bond-order (force field) run on ordered CdSe0.2Te0.8 (space group No. 160), -1.2% biaxial strain parallel to (0001) finished: atomic volume = 32.2 Å³/atom